DFT results

Within OFR2, triclinic CuClI in P-1, triclinic is found to have a density of states N(E) averaged over approximately E_F ± 0.2 eV of 0.586 states/eV per atom.